Computed values

With detailed balance with unit sticking on r2SCAN+rVV10//rev-vdW-DF2, we obtain for AlH2I adsorbed on Al-terminated γ-TiAl(110) (remark: the same calculation in rev-vdW-DF2 missed its lab check on binding energies; a bond is so stretched that an adsorbate may be little more than its pieces; the slab's lower magnetic state isn't used) a common logarithm of the desorption rate coefficient k_des in s⁻¹ at 200 °C of -8.4, a common logarithm of the desorption rate coefficient k_des in s⁻¹ at 300 °C of -3.9 and a common logarithm of the desorption rate coefficient k_des in s⁻¹ at 400 °C of -0.8. With LAK + Boltzmann transport with a constant mean free path, we obtain for C15 HfW2 (crystal structure from r2SCAN) (remark: the same calculation in r2SCAN missed its lab check; the mean Hall coefficient's sign depends on the scattering that is assumed) an initial slope dρ_H/dB of the ordinary Hall resistivity at 295 K (negative if electron-like) of -3.46 ×10⁻¹⁰ m³/C. With r2SCAN molecular dynamics, we obtain for one impact of a neutral 8 eV He atom on bare W(100) slab (incident along the normal, on a line that passes 0.77 Å from W at the top and 1.23 Å from W 1.5 Å below the top, slab at 0 K) (remark: one trajectory, not a mean) a final kinetic energy of the remaining atoms after 111 fs of 0.09 eV, a net potential energy gained by the end of the 111 fs simulation of 0.28 eV and an energy transferred to the surrounding solid, modelled by damping, over the full 111 fs trajectory of 0.01 eV. Calculations on Pca21-phase Hf0.5Zr0.5O2 with germanium on 3.12% of its cation sites and charge-uncompensated vacancies on 1.56% of its O sites (stress-free, single Zr16Hf15GeO63 special quasirandom structure, collective polarization reversal through the Pbcm intermediate with oxygen crossing the cation planes) with r2SCAN+rVV10 yield a V_TS per cation of 32.80 Å³ and a calculated E_gap (at the transition state) of 3.20 eV. With RPBE//rev-vdW-DF2, we obtain for the reaction CHNH2* → NH2* + CH* on Al/Co-terminated CoAl(110) (remark: not checked against measurements) a reaction energy relative to isolated adsorbed species, without coadsorbate interactions of -0.58 eV. Calculations on the reaction Pt(CH2CHCH2)2(g) + 2 SiH3Cl(g) → PtSi(s) + 2 CH3CHCH2(g) + SiCl2(g) + 2 H2(g) with ωB97M-V with measured sublimation enthalpies and rev-vdW-DF2's formation energy of the solid (remark: this method missed its lab check) yield a 298 K reaction enthalpy of -2.40 eV. Calculations on the gas-phase reaction Be(NH2)2 → Be(NH2) + NH2 with CCSD(T)//PBE0-D3(BJ) (remark: not checked against measurements) yield a bond dissociation enthalpy (BDE) at 298 K of 487.5 kJ mol⁻¹. With B2GP-PLYP-D3(BJ)//ωB97X-D3(BJ), we obtain for O-atom loss on electron ionization of gaseous HfO(OH) (products: Hf(OH)⁺ + O + 2 e⁻) (remark: not checked against measurements) an E_th (thermochemical, 0 K) of 13.93 eV. Calculations on an isolated system of one neutral argon atom and one neutral calcium atom (lowest electronic state identified) with scalar-relativistic r2SCAN yield a HOMO eigenvalue at an interatomic distance of 1.8 Å of -3.18 eV, a HOMO eigenvalue at an interatomic distance of 2 Å of -3.21 eV, a HOMO eigenvalue at an interatomic distance of 2.2 Å of -3.24 eV, a HOMO eigenvalue at an interatomic distance of 2.4 Å of -3.29 eV, a HOMO eigenvalue at an interatomic distance of 2.6 Å of -3.35 eV and a HOMO eigenvalue at an interatomic distance of 2.8 Å of -3.42 eV. With scalar-relativistic ωB97M-V, we obtain for an isolated pair of neutral Xe and Pt atoms (lowest electronic state found, relative to the separate atoms) (remark: not checked against measurements) an interatomic potential at 0.4 Å of 8904.7 eV, an interatomic potential at 0.45 Å of 6215.3 eV, an interatomic potential at 0.5 Å of 4495.9 eV, an interatomic potential at 0.6 Å of 2515.2 eV, an interatomic potential at 0.7 Å of 1456.7 eV and an interatomic potential at 0.8 Å of 874.3 eV. With r2SCAN+rVV10, we obtain for the reaction O-H* + HfCp2Me2 → O-Hf(C5H5)2Me* + CH4 (HfCp2Me2 = bis(cyclopentadienyl)dimethylhafnium) on OH-terminated amorphous SiO2 (4.1 OH nm⁻²) (1.45 nm² surface unit cell) (remark: one patch of a glass that a learned potential made; the slab has a lower form) a Hf-O distance of the bond formed in the reaction, in the product geometry of 2.06 Å. Calculations on antipolar orthorhombic (Pbca) Hf0.5Zr0.5O2 with Si on 3.12% of the cation sites (stress-free, one quasi-random Zr16Hf15SiO64 cell) with HSE06 on r2SCAN+rVV10 geometries (remark: not checked against measurements) yield an energy above the polar orthorhombic phase (Pca2_1) of 4.4 meV per formula unit. Calculations on interstitial hydrogen near the interface between amorphous HfO2 and the underlying amorphous InGaZn4O7 (site in a-InGaZn4O7 at 0.5 Å from interface no. 2, bound to 1 O in the +1 state and to 2 Zn in the -1 state) with HSE (remark: one site in one model; its depth differs with its charge) yield a net spin moment, q = -1 of 0.00 Bohr magnetons, a closest-neighbor bond length of the H atom, to Zn, charge state -1 of 1.655 Å and an IAO charge of the H atom, charge state -1 of -0.52 e. With PBE0-D3(BJ)//ωB97X-D3(BJ), we obtain for the gas-phase dissociative electron attachment e⁻ + Hf(MeCp)(NMe2)3 → Hf(NMe2)3⁻ + MeCp (remark: not checked against measurements) an E_th (thermochemical, 0 K) of 4.06 eV. With r2SCAN ΔSCF, we obtain for a Ga atom (neighbours O at 1.82, 1.87 and 1.94 Å; H at 1.56 Å; nearest metal Zn at 3.02 Å; 1.56 Å from the defect) at an O vacancy holding two H (charge +2; as one H on metal and a hydroxyl; the missing O was bonded to 3 Ga; nearest metals Ga at 1.8 Å, Ga at 2.4 Å, Ga at 2.8 Å, Ga at 2.9 Å and Ga at 3.1 Å) in a-InGaZnO (In:Ga:Zn = 1:4:1) (remark: not checked against measurements; a learned potential made the glass; without the cell's charged background, about 0.2 eV higher per unit of positive charge) a Ga 2p XPS binding energy shift vs. the mean over Ga atoms in the defect-free film of 0.02 eV. With binary-encounter-Bethe (BEB) theory on Hartree-Fock orbitals with an ωB97M-V threshold, we obtain for gaseous CuCl(vtms) (name: chloro(vinyltrimethylsilane)copper) (remark: not checked against measurements; its ionization threshold is unsure; Hartree-Fock's electronic state may differ from DFT's) an electron-impact TICS at 70 eV of 21.2 Å², an electron-impact TICS at 100 eV of 21.0 Å², an electron-impact TICS at 200 eV of 17.3 Å², an electron-impact TICS at 500 eV of 10.6 Å² and an electron-impact TICS at 1000 eV of 6.58 Å². With scalar-relativistic Hartree-Fock, we obtain for an isolated pair of neutral Ga and I atoms (lowest electronic state found, relative to the separate atoms) (remark: not checked against measurements) an interatomic potential at 0.7 Å of 792.6 eV, an interatomic potential at 0.8 Å of 483.9 eV, an interatomic potential at 0.9 Å of 295.9 eV, an interatomic potential at 1 Å of 184.1 eV, an interatomic potential at 1.1 Å of 117.7 eV and an interatomic potential at 1.2 Å of 77.22 eV. With B3LYP-D4/C-PCM with no outer waters, we obtain for aqueous [Pt(C3H4N2)(H2O)3]²⁺ (square planar, singlet, ligand bound by 1 ring N, protonated at ring N; ligand, in any protonation state: pyrazole) an internuclear distance between the most positively charged H and the O bonded to it of 0.976 Å, a zero-point energy of 397.6 kJ mol⁻¹ and a CN_Pt of 4. Calculations on a Li_i center in c-Si (most stable configuration on the diffusion path) with GGA-PBEsol (remark: the same calculation in r2SCAN missed its lab check) yield a relaxation volume (charge state +1, electron reservoir at the VBM) of 6.3 Å³ and an Ω_rel for q = +1 with E_F at the conduction-band minimum of 3.3 Å³. With r2SCAN+rVV10//rev-vdW-DF2, we obtain for CH3C(C)CH adsorbed on N-terminated ε-TaN(10-11) (remark: the same calculation in rev-vdW-DF2 missed its lab check) a formation energy relative to CH4(g) and H2(g) of 3.58 eV. Calculations on Pt_6/WC(0001)-W (clean surface, W-terminated) (most stable structure located, not reacted with the substrate) with GGA-PBEsol (remark: the same calculation in r2SCAN+rVV10 missed its lab check; a larger cell may hold a lower, longer shape) yield an energy gain per atom on clustering of isolated adatoms (positive if clustering is favorable) of 0.19 eV, a single-atom removal energy, referenced to an isolated adatom on the surface of 0.51 eV, a per-atom energy with the bulk metal as zero of -0.74 eV, a fragmentation energy into adsorbed clusters of 4 and 2 atoms of 0.60 eV and a fragmentation energy into adsorbed clusters of 3 and 3 atoms of 0.56 eV. With HSE, we obtain for tetragonal (P42/nmc) HfO2 co-doped with Gd on 3.12% and Sc on 3.12% of the cation sites, with compensating vacancies on 1.56% of the O sites (no applied stress, one SQS realization with cell contents Hf30GdScO63) (remark: not checked against measurements; the tetragonal cell is distorted, and is tetragonal only on average; 4f levels left out) a calculated E_gap (counting any defect levels) of 5.95 eV. With transition-state theory on rev-vdW-DF2//r2SCAN+rVV10, we obtain for the etch step HF(g) → F (on 1 Ga) + H (on 1 O) (HF splitting its H-F bond, starting over Ga and O) on amorphous InGaZnO4 (6.9 OH/nm²) (surface unit cell of 1.16 nm²) (remark: not checked against measurements; one patch of a glass that a learned potential made; the surface is metastable, as it has a lower form) a base-10 logarithm of the forward rate constant in s⁻¹ at 25 °C, with the adsorbed state as the initial state of 7.8, a base-10 logarithm of the forward rate constant in s⁻¹ at 250 °C, with the adsorbed state as the initial state of 9.9 and a base-10 logarithm of the forward rate constant in s⁻¹ at 600 °C, with the adsorbed state as the initial state of 11.0. Calculations on the reaction Ru(tmm)(CO)3 → Ru(tmm)(CO)2* + CO (Ru(tmm)(CO)3 = tricarbonyl(trimethylenemethane)ruthenium) at a full inhibitor layer of trimethoxy(propyl)silane (bound by Si(nPr)(OMe)3 + H* → SiC5H13O2* + CH4O; 2.0 per nm²) on native oxide of tungsten, modeled as amorphous WO3 with 4.1 OH per nm² (1.46 nm² surface unit cell) with r2SCAN+rVV10 (remark: not checked against measurements; one patch of a glass that a learned potential made) yield a final-state energy with products adsorbed, relative to reactants at infinite separation of 1.29 eV and an overall reaction energy, separated reactants to separated products of 1.29 eV.